{"compound": "aqueous cleavage of the Sn-O bond of Sn(OH)3-OIn(OH)2(H2O) (a cluster model of an oxide of In, Ga, Zn or Sn, such as IGZO or ITO) by F⁻", "system": "3 further explicit waters, etchant at 1 mol/L, a path on which the metal first binds the new group", "method": "LC-ωPBE-D3(BJ)/SMD//B3LYP-D4", "remark": "this method missed its lab check; the change with temperature is unreliable; the metal has fewer neighbors than in many solids, so may react far more easily than its film; the metal may hold too few waters; ωB97M-V's barriers on metals are below measured ones; forms with a further bridge, which can be much lower, were left out", "log10 of the pseudo-first-order Eyring rate constant per bond in s⁻¹ at 80 °C and 1 mol/L etchant": 7.0}
{"compound": "aqueous cleavage of the P-O bond of [PH(O)2-OCH2CH3]⁻ by acid hydrolysis with H3O⁺", "system": "3 further explicit waters, etchant at 1 mol/L, direct path with no adduct", "method": "PBE0-D3(BJ)/SMD//B3LYP-D4", "remark": "this method missed its lab check; the change with temperature is unreliable", "log10 of the pseudo-first-order Eyring rate constant per bond in s⁻¹ at 80 °C and 1 mol/L etchant": -4.2, "log10 of the pseudo-first-order Eyring rate constant per bond in s⁻¹ at 160 °C and 1 mol/L etchant": -2.8}
{"compound": "Si–O bond cleavage in Si(OH)3-OSi(OH)3 (SiO2 cluster model) by HF with H3PO4 in aqueous solution", "system": "3 further explicit waters, etchant at 1 mol/L, its parts already together, associative path", "method": "LC-ωPBE-D3(BJ)/SMD//B3LYP-D4", "remark": "this method missed its lab check; the change with temperature is unreliable", "decadic logarithm of the Eyring–Polanyi rate per bond in s⁻¹ at 80 °C with the pre-formed etchant complex at 1 mol dm⁻³": 1.7, "decadic logarithm of the Eyring–Polanyi rate per bond in s⁻¹ at 160 °C with the pre-formed etchant complex at 1 mol dm⁻³": 1.4}
{"compound": "aqueous-phase Si–N bond breaking by H3PO4 in silicon nitride modeled by the Si(NH2)(OH)2-N(SiH3)2 cluster", "system": "3 further explicit waters, etchant at 1 mol/L, associative path", "method": "PBE0-D3(BJ)/SMD//B3LYP-D4", "remark": "this method missed its lab check; the change with temperature is unreliable; probably overstates the barrier, as another protonated group would leave first; ωB97M-V's Si-N barriers are far below those from measured etch rates", "log10 of the pseudo-first-order Eyring rate constant per bond in s⁻¹ at 80 °C and 1 mol/L etchant": 6.9, "log10 of the pseudo-first-order Eyring rate constant per bond in s⁻¹ at 160 °C and 1 mol/L etchant": 7.0}
{"compound": "neutral Si–N hydrolysis of Si(OH)3-NHSiH3 (Si3N4 cluster model) in water", "system": "3 further explicit waters, in pure water, associative path", "method": "LC-ωPBE-D3(BJ)/SMD//B3LYP-D4", "remark": "this method missed its lab check; the change with temperature is unreliable; ωB97M-V's Si-N barriers are far below those from measured etch rates", "log10 of the pseudo-first-order Eyring rate constant per bond in s⁻¹ at 80 °C in pure water": -1.6, "log10 of the pseudo-first-order Eyring rate constant per bond in s⁻¹ at 160 °C in pure water": -0.7}
{"compound": "aqueous oxidation of the Si-C bond of Si(OSiH3)3-CH3 (a cluster model of a low-k organosilicate) by H2O2 with F⁻", "system": "3 further explicit waters, etchant at 1 mol/L, its parts already together, multistep oxidation", "method": "LC-ωPBE-D3(BJ)/SMD//B3LYP-D4", "remark": "this method missed its lab check; the change with temperature is unreliable", "decadic logarithm of the Eyring–Polanyi rate per bond in s⁻¹ at 80 °C with the pre-formed etchant complex at 1 mol dm⁻³": -15.3}
{"compound": "aqueous cleavage of the Ge-Ge bond of Ge(OGeH3)3-GeH3 (a cluster model of germanium under its native oxide) by water", "system": "3 further explicit waters, in pure water, associative path", "method": "ωB97M-V/C-PCM//B3LYP-D4", "remark": "this method missed its lab check; the change with temperature is unreliable; ωB97M-V's barriers for Ge and SiGe are far above those from measured etch rates", "log10 of the pseudo-first-order Eyring rate constant per bond in s⁻¹ at 80 °C in pure water": -13.5, "log10 of the pseudo-first-order Eyring rate constant per bond in s⁻¹ at 160 °C in pure water": -10.3}
{"compound": "the aqueous cleavage of the Si-H bond of Si(SiH3)(NH2)(OH)-H (a cluster model of silicon with nitrogen) by F⁻", "system": "3 further explicit waters, etchant at 1 mol/L, associative path", "method": "PBE0-D3(BJ)/SMD//B3LYP-D4", "remark": "this method missed its lab check; the change with temperature is unreliable", "log10 of the pseudo-first-order Eyring rate constant per bond in s⁻¹ at 80 °C and 1 mol/L etchant": 0.9}
{"compound": "aqueous-phase attack of the HF2⁻ ion that cleaves the Si–N bond of Si(NH2)2F-NHSiH3 (a cluster representing silicon nitride)", "system": "1 further explicit water, etchant at 1 mol/L, associative path", "method": "LC-ωPBE-D3(BJ)/SMD//B3LYP-D4", "remark": "this method missed its lab check; the change with temperature is unreliable; probably overstates the barrier, as another protonated group would leave first; with so few waters the separated reactants lie too high, so the etchant seems too reactive; ωB97M-V's Si-N barriers are far below those from measured etch rates", "log10 of the pseudo-first-order Eyring rate constant per bond in s⁻¹ at 80 °C and 1 mol/L etchant": 4.2}
{"compound": "aqueous cleavage of the Si-H bond of Si(OSiH3)(SiH3)(OH)-H (a cluster model of silicon with oxygen) by water", "system": "3 further explicit waters, in pure water, associative path", "method": "r2SCAN-D4/SMD//B3LYP-D4", "remark": "this method missed its lab check; the change with temperature is unreliable", "log10 of the pseudo-first-order Eyring rate constant per bond in s⁻¹ at 80 °C in pure water": 0.8, "log10 of the pseudo-first-order Eyring rate constant per bond in s⁻¹ at 160 °C in pure water": 1.3}
{"compound": "aqueous Ge-Si oxidation by CH3CO3H (SiGe cluster model: Ge(GeH3)2(OH)-SiH3)", "system": "3 further explicit waters, etchant at 1 mol/L, multistep oxidation", "method": "r2SCAN-D4/SMD//B3LYP-D4", "remark": "this method missed its lab check; the change with temperature is unreliable; the vibrations don't confirm a saddle; ωB97M-V's barriers for Ge and SiGe are far above those from measured etch rates", "log10 of the pseudo-first-order Eyring rate constant per bond in s⁻¹ at 80 °C and 1 mol/L etchant": 1.0}
{"compound": "aqueous cleavage of the Zr-O bond of Zr(OH)3-OSi(OH)3 (a cluster model of a silicate of Zr) by water", "system": "3 further explicit waters, in pure water, hydrolysis", "method": "PBE0-D3(BJ)/SMD//B3LYP-D4", "remark": "this method missed its lab check; the change with temperature is unreliable; the metal has fewer neighbors than in many solids, so may react far more easily than its film; the metal may hold too few waters; ωB97M-V's barriers on metals are below measured ones; forms with a further bridge, which can be much lower, were left out", "log10 of the pseudo-first-order Eyring rate constant per bond in s⁻¹ at 80 °C in pure water": 6.2, "log10 of the pseudo-first-order Eyring rate constant per bond in s⁻¹ at 160 °C in pure water": 7.2}
{"compound": "reaction in which Cl2 in water oxidizes the indium–phosphorus bond of the InP model cluster In(OH)2(H2O)-PH2", "system": "3 further explicit waters, etchant at 1 mol/L, multistep oxidation", "method": "r2SCAN-D4/SMD//B3LYP-D4", "remark": "this method missed its lab check; the change with temperature is unreliable; rough, as its top isn't a saddle; the metal has fewer neighbors than in many solids, so may react far more easily than its film; the metal may hold too few waters; ωB97M-V's barriers on metals are below measured ones", "log10 of the pseudo-first-order Eyring rate constant per bond in s⁻¹ at 80 °C and 1 mol/L etchant": 9.6}
{"compound": "Si-Si bond cleavage in SiH(SiH3)2-SiH3 (a cluster model of silicon) by OH⁻ in aqueous solution", "system": "3 further explicit waters, etchant at 1 mol/L, associative path", "method": "r2SCAN-D4/SMD//B3LYP-D4", "remark": "this method missed its lab check; the change with temperature is unreliable", "log10 of the pseudo-first-order Eyring rate constant per bond in s⁻¹ at 80 °C and 1 mol/L etchant": 1.4}
{"compound": "aqueous reaction of HF with SiF3-OB(OH)2 (a model cluster for borosilicate glass) that breaks the Si–O bond", "system": "3 further explicit waters, etchant at 1 mol/L, associative path", "method": "LC-ωPBE-D3(BJ)/SMD//B3LYP-D4", "remark": "this method missed its lab check; the change with temperature is unreliable", "log10 of the pseudo-first-order Eyring rate constant per bond in s⁻¹ at 80 °C and 1 mol/L etchant": 6.4}
{"compound": "HF2⁻-mediated Si–O bond scission in aqueous Si(OH)3-OGa(OH)2(H2O) (a molecular model of gallium silicate)", "system": "3 further explicit waters, etchant at 1 mol/L, associative path", "method": "PBE0-D3(BJ)/SMD//B3LYP-D4", "remark": "this method missed its lab check; the change with temperature is unreliable; the metal has fewer neighbors than in many solids, so may react far more easily than its film; the metal may hold too few waters; forms with a further bridge, which can be much lower, were left out", "log10 of the pseudo-first-order Eyring rate constant per bond in s⁻¹ at 80 °C and 1 mol/L etchant": 5.7}
{"compound": "aqueous cleavage of the Si-O bond of SiF2-O in the ring SiF2O(SiH2O)2 (a cluster model of strained SiO2) by F⁻", "system": "3 further explicit waters, etchant at 1 mol/L, associative path", "method": "ωB97M-V/C-PCM//B3LYP-D4", "remark": "this method missed its lab check; the change with temperature is unreliable", "log10 of the pseudo-first-order Eyring rate constant per bond in s⁻¹ at 80 °C and 1 mol/L etchant": 6.4}
{"compound": "Ge-H oxidation step for SiGe in aqueous PAA (peracetic acid) modeled with the GeH(SiH3)(OH)-H cluster", "system": "3 further explicit waters, etchant at 1 mol/L, one-step oxidation", "method": "ωB97M-V/C-PCM//B3LYP-D4", "remark": "this method missed its lab check; the change with temperature is unreliable; B3LYP-D4 and ωB97M-V disagree, so the saddle may be misplaced; probably too high, as this functional overestimates saddles with a long O-O bond; ωB97M-V's barriers for Ge and SiGe are far above those from measured etch rates", "log10 of the pseudo-first-order Eyring rate constant per bond in s⁻¹ at 80 °C and 1 mol/L etchant": -7.5}
{"compound": "cleavage of the Si–Ge bond by HF in water for the SiH2(OH)-GeH3 cluster model of SiGe", "system": "3 further explicit waters, etchant at 1 mol/L, associative path", "method": "r2SCAN-D4/SMD//B3LYP-D4", "remark": "this method missed its lab check; the change with temperature is unreliable; ωB97M-V's barriers for Ge and SiGe are far above those from measured etch rates", "log10 of the pseudo-first-order Eyring rate constant per bond in s⁻¹ at 80 °C and 1 mol/L etchant": 2.7}
{"compound": "rupture of the silicon–silicon bond in a Si(SiH3)2(OH)-SiH3 cluster representing silicon by HO2⁻ in aqueous medium without loss of the oxygen–oxygen bond", "system": "3 further explicit waters, etchant at 1 mol/L, associative path", "method": "LC-ωPBE-D3(BJ)/SMD//B3LYP-D4", "remark": "this method missed its lab check; the change with temperature is unreliable", "log10 of the pseudo-first-order Eyring rate constant per bond in s⁻¹ at 80 °C and 1 mol/L etchant": 2.5}
{"compound": "aqueous cleavage of the Si-O bond of Si(OSi(OH)3)2(OH)-OSi(OH)3 (a cluster model of SiO2) by HF with H3O⁺", "system": "3 further explicit waters, etchant at 1 mol/L, its parts already together, associative path", "method": "PBE0-D3(BJ)/SMD//B3LYP-D4", "remark": "this method missed its lab check; the change with temperature is unreliable", "decadic logarithm of the Eyring–Polanyi rate per bond in s⁻¹ at 80 °C with the pre-formed etchant complex at 1 mol dm⁻³": 1.1}
{"compound": "the aqueous cleavage of the Si-O bond of Si(OSiH3)2(OH)-OH (a cluster model of SiO2) by H3PO4", "system": "3 further explicit waters, etchant at 1 mol/L, associative path", "method": "ωB97M-V/C-PCM//B3LYP-D4", "remark": "this method missed its lab check; the change with temperature is unreliable", "log10 of the pseudo-first-order Eyring rate constant per bond in s⁻¹ at 80 °C and 1 mol/L etchant": 2.2, "log10 of the pseudo-first-order Eyring rate constant per bond in s⁻¹ at 160 °C and 1 mol/L etchant": 2.1}
{"compound": "aq. HO2⁻ oxidation of Si(OH)3-SiH2OH (Si-Si bond, Si cluster model)", "system": "3 further explicit waters, etchant at 1 mol/L, multistep oxidation", "method": "r2SCAN-D4/SMD//B3LYP-D4", "remark": "this method missed its lab check; the change with temperature is unreliable; rough, as its top isn't a saddle", "log10 of the pseudo-first-order Eyring rate constant per bond in s⁻¹ at 80 °C and 1 mol/L etchant": 8.4}
{"compound": "the aqueous cleavage of the Si-C bond of SiF3-CH3 (a cluster model of a low-k organosilicate) by HF", "system": "1 further explicit water, etchant at 1 mol/L, associative path", "method": "LC-ωPBE-D3(BJ)/SMD//B3LYP-D4", "remark": "this method missed its lab check; the change with temperature is unreliable", "log10 of the pseudo-first-order Eyring rate constant per bond in s⁻¹ at 80 °C and 1 mol/L etchant": -10.0}
{"compound": "HF-induced Si–O bond rupture in the HSQ model compound SiH2(OH)–OSiH3 in aqueous media", "system": "3 further explicit waters, etchant at 1 mol/L, associative path", "method": "DLPNO-CCSD(T)/CBS//B3LYP-D4 plus ωB97M-V/SMD solvation", "remark": "this method missed its lab check; the change with temperature is unreliable", "log10 of the pseudo-first-order Eyring rate constant per bond in s⁻¹ at 80 °C and 1 mol/L etchant": 2.4}
{"compound": "low-k OSG Si-O scission by 2 HF (aqueous, cluster model Si(CH3)3-OSiH3)", "system": "3 further explicit waters, etchant at 1 mol/L, its parts already together, direct path with no adduct", "method": "PBE0-D3(BJ)/SMD//B3LYP-D4", "remark": "this method missed its lab check; the change with temperature is unreliable", "decadic logarithm of the Eyring–Polanyi rate per bond in s⁻¹ at 80 °C with the pre-formed etchant complex at 1 mol dm⁻³": -2.6}
{"compound": "the aqueous oxidation of the Si-Si bond of Si(OH)3-SiH3 (a cluster model of silicon) by H2O2", "system": "3 further explicit waters, etchant at 1 mol/L, multistep oxidation", "method": "PBE0-D3(BJ)/SMD//B3LYP-D4", "remark": "this method missed its lab check; the change with temperature is unreliable", "log10 of the pseudo-first-order Eyring rate constant per bond in s⁻¹ at 80 °C and 1 mol/L etchant": -2.0}
{"compound": "aqueous cleavage of the Zn-O bond of Zn(OH)(H2O)2-OIn(OH)2(H2O) (a cluster model of an oxide of In, Ga, Zn or Sn, such as IGZO or ITO) by water", "system": "3 further explicit waters, in pure water, hydrolysis", "method": "PBE0-D3(BJ)/SMD//B3LYP-D4", "remark": "this method missed its lab check; the change with temperature is unreliable; the metal has fewer neighbors than in many solids, so may react far more easily than its film; the metal may hold too few waters; ωB97M-V's barriers on metals are below measured ones; forms with a further bridge, which can be much lower, were left out", "log10 of the pseudo-first-order Eyring rate constant per bond in s⁻¹ at 80 °C in pure water": 6.7, "log10 of the pseudo-first-order Eyring rate constant per bond in s⁻¹ at 160 °C in pure water": 6.5}
{"compound": "aqueous oxidation of the Si-H bond of Si(OSiH3)3-H (a cluster model of silicon's native oxide) by H2O2", "system": "3 further explicit waters, etchant at 1 mol/L, multistep oxidation", "method": "LC-ωPBE-D3(BJ)/SMD//B3LYP-D4", "remark": "this method missed its lab check; the change with temperature is unreliable", "log10 of the pseudo-first-order Eyring rate constant per bond in s⁻¹ at 80 °C and 1 mol/L etchant": -10.1}
{"compound": "aqueous oxidation of the Si-Sb bond of SiH2(OH)-SbH2 (a cluster model of antimony-doped silicon) by HO2⁻", "system": "3 further explicit waters, etchant at 1 mol/L, multistep oxidation", "method": "ωB97M-V/C-PCM//B3LYP-D4", "remark": "this method missed its lab check; the change with temperature is unreliable", "log10 of the pseudo-first-order Eyring rate constant per bond in s⁻¹ at 80 °C and 1 mol/L etchant": 7.9}
{"compound": "the aqueous cleavage of the Sn-O bond of Sn(OH)3-OIn(OH)2(H2O) (a cluster model of an oxide of In, Ga, Zn or Sn, such as IGZO or ITO) by HF", "system": "3 further explicit waters, etchant at 1 mol/L, a path on which the metal first binds the new group", "method": "PBE0-D3(BJ)/SMD//B3LYP-D4", "remark": "this method missed its lab check; the change with temperature is unreliable; the metal has fewer neighbors than in many solids, so may react far more easily than its film; the metal may hold too few waters; ωB97M-V's barriers on metals are below measured ones; forms with a further bridge, which can be much lower, were left out", "log10 of the pseudo-first-order Eyring rate constant per bond in s⁻¹ at 80 °C and 1 mol/L etchant": 5.5}
{"compound": "the aqueous cleavage of the Si-O bond of Si(OSiH3)2F-OSiH3 (a cluster model of SiO2) by water (helped by NH3)", "system": "3 further explicit waters, etchant at 1 mol/L, associative path", "method": "LC-ωPBE-D3(BJ)/SMD//B3LYP-D4", "remark": "this method missed its lab check; the change with temperature is unreliable", "log10 of the pseudo-first-order Eyring rate constant per bond in s⁻¹ at 80 °C and 1 mol/L etchant": 2.3}